## Ru(0001) with 4.0 O per nm² on its terrace, etch step *RuO3 + *O → RuO4(g) (the Ru is an adatom, and takes O from the terrace), 1.01 nm² cell
rev-vdW-DF2//r2SCAN+rVV10 results
remark: not checked against measurements; a lower path may exist; other bonds change too; the saddle may be that of another motion
E_a,overall (largest rise from any state to a later one, incl. desorption): 4.52 eV

## amorphous Ta2O5 with 4.7 OH per nm², reaction O-H* + Zr(NEtMe)4 → O-Zr(NEtMe)3* + HNEtMe (first ligand exchange), 1.27 nm² cell
RPBE//r2SCAN+rVV10 results
remark: r2SCAN+rVV10 missed its lab check on barriers; no saddle was found; one patch of a glass that a learned potential made; the path ends above the lowest product, and the step's own rise may be far lower
E_a,overall incl. desorption (largest energy increase from any state to a later one): 0.00 eV

## hydroxylated monoclinic ZrO2(001), with 7.5 bridging OH per nm², reaction O-H* + TaCl5 → O-TaCl4* + HCl (first ligand exchange), 1.07 nm² cell
r2SCAN+rVV10 results
remark: this method missed its lab check on barriers; a higher saddle may lie on the way; a lower path may exist; the path ends above the lowest product, and the step's own rise may be far lower; the saddle may be that of another motion
overall ΔE‡ including the desorption step (greatest rise from any state to any that follows it): 1.75 eV

## Si(100)-(2×1), with one H on each dimer atom, reaction Si-H* + Ni(iPr-amd)2 → Si-Ni(iPr-amd)* + HiPr-amd (ligand exchange on a hydrogen-ended surface; iPr-amd = N,N'-diisopropylacetamidinato), 1.18 nm² cell
HSE06-D3(BJ)//r2SCAN+rVV10 results
remark: not checked against measurements; a lower path may exist; a spin crossing wasn't calculated
E_a,overall incl. desorption (largest energy increase from any state to a later one): 1.26 eV

## amorphous SiO2 with 1.4 free OH per nm², etch step (*O)2SiF2 + HF(g) + H2O(g) → (*O)SiF3 + *OH + H2O(g) (HF breaking the Si-O back bond, with H2O as the proton's relay; once the site has reacted with 1 HF), at the Si that starts bonded to F at 1.58, F at 1.58, O at 1.59 and O at 1.60 Å, whose 1.60 Å bond breaks, 1.45 nm² cell
HSE06-D3(BJ)//r2SCAN+rVV10 results
remark: r2SCAN+rVV10 missed its lab check on barriers; a better way to the gas may need less; a higher saddle may lie on the way; one patch of a glass that a learned potential made; one site of one small amorphous model; the saddle covers only a later part of the step; the saddle may be that of another motion; the surface is metastable, as it has a lower form
effective activation energy E_a,eff (largest rise from any state to any subsequent state, desorption included): 1.11 eV

## HfF4(-111), ligand transfer F* + HCl → Cl* + HF, which hands Cl to a top Hf atom (originally bonded to 6 F), 1.78 nm² cell
RPBE//r2SCAN+rVV10 results
remark: r2SCAN+rVV10 missed its lab check on barriers; a more strongly bound state lies off this path; the barrier may be largely the molecule's release from another site
E_a,overall (largest rise from any state to a later one, incl. desorption): 0.47 eV

## amorphous HfO2 surface with an F coverage of 6.7 nm⁻², ligand transfer F* + Al(CH3)3 → CH3* + AlF(CH3)2, which hands CH3 to a top Hf atom (originally bonded to 5 F and 1 O), A = 1.19 nm² per surface cell
r2SCAN+rVV10 results
remark: this method missed its lab check on barriers; a higher saddle may lie on the way; a lower path may exist; a more strongly bound state lies off this path; one patch of a glass that a learned potential made; the surface is metastable, as it has a lower form
E_a,overall (largest rise from any state to a later one, incl. desorption): 1.67 eV

## Ge(001)-(2×1):H, reaction GeH3(g) + H* → GeH4(g) (abstraction by a radical) at a surface Sn atom next to Ge, lateral cell area of 2.56 nm²
HSE06-D3(BJ)//r2SCAN+rVV10 results
remark: r2SCAN+rVV10 missed its lab check on barriers; no saddle was found
E_a,overall incl. desorption (largest energy increase from any state to a later one): 0.24 eV

## outward diffusion of O at the Al/Ru-terminated RuAl(110) surface, the most weakly bound atom of an adsorbed layer of 10.5 O atoms/nm² (8 per cell), with the others left on the surface, from its most stable site up to 2.15 Å deep to that on the surface
BEEF-vdW on rescaled rev-vdW-DF2 geometries results
remark: not checked against measurements; the saddle leads to a state with another adatom moved
overall ΔE‡ (no ZPE correction): 0.39 eV

## β-ZrF4(100) with one added ZrF4 unit, ligand transfer F* + HBr → Br* + HF, which hands Br to the added Zr atom (originally bonded to 6 F), A = 1.54 nm² per surface cell
HSE06-D3(BJ)//r2SCAN+rVV10 results
remark: r2SCAN+rVV10 missed its lab check on barriers; a more strongly bound state lies off this path
E_a,overall (largest rise from any state to a later one, incl. desorption): 0.68 eV

## α-AlF3(01-12) decorated with a single added AlF3 unit, ligand transfer F* + AlCl3 → Cl* + AlFCl2, which hands Cl to the added Al atom (originally bonded to 5 F), A = 1.92 nm² per surface cell
HSE06-D3(BJ)//r2SCAN+rVV10 results
remark: r2SCAN+rVV10 missed its lab check on barriers; a higher saddle may lie on the way; a lower path may exist; a more strongly bound state lies off this path; the barrier may be largely the molecule's release from another site
E_a,overall (largest rise from any state to a later one, incl. desorption): 2.50 eV

## fivefold site on the (01-12) surface of GaF3, ligand transfer F* + SiCl(CH3)3 → Cl* + SiF(CH3)3, which hands Cl to a top Ga atom (originally bonded to 5 F), A = 2.01 nm² per surface cell
rev-vdW-DF2//r2SCAN+rVV10 results
remark: r2SCAN+rVV10 missed its lab check on barriers; a lower path may exist; a more strongly bound state lies off this path; the ligand ends on another atom
E_a,overall (largest rise from any state to a later one, incl. desorption): 0.65 eV

## outward diffusion of carbon at the ferromagnetic Ni(111) surface, 2.1 C atoms/nm², from the most stable subsurface site within 2.15 Å of the surface to the most stable surface site
rev-vdW-DF2 results
remark: this method missed its lab check
overall ΔE‡ (no ZPE correction): 1.30 eV
ΔE_ZPE (transition state minus initial state): -0.02 eV
pre-exponential factor at 300 °C: 7.9e+12 s⁻¹

## hydroxylated rutile SnO2(110) with 4.7 terminal and 4.7 bridging OH groups per nm², reaction O-H* + In(acac)3 → O-In(acac)2* + Hacac (first ligand exchange), lateral cell area of 1.29 nm²
r2SCAN+rVV10 results
remark: this method missed its lab check on barriers; sensitive to the slab's thickness; the saddle may be that of another motion
E_a,overall incl. desorption (largest energy increase from any state to a later one): 0.91 eV

## anatase TiO2(001) surface hydroxylated with 4.7 singly coordinated (terminal) OH per nm², reaction O-H* + Ti(OiPr)4 → O-Ti(OiPr)3* + iPrOH (first ligand exchange), lateral cell area of 1.28 nm²
rev-vdW-DF2//r2SCAN+rVV10 results
remark: r2SCAN+rVV10 missed its lab check on barriers; a barrierless path may exist; a lower path may exist; the path ends above the lowest product, and the step's own rise may be far lower
E_a,overall incl. desorption (largest energy increase from any state to a later one): 0.91 eV

## O penetration into TiSi(210) (Si/Ti termination), axes b < c < a, the most weakly bound atom of an adsorbed layer of 10.3 O atoms/nm² (10 per cell), with the others left on the surface, from its most stable site up to 2.15 Å deep to that 2.15 to 4.3 Å deep
RPBE on rescaled rev-vdW-DF2 geometries results
remark: not checked against measurements
overall ΔE‡ (no ZPE correction): 2.79 eV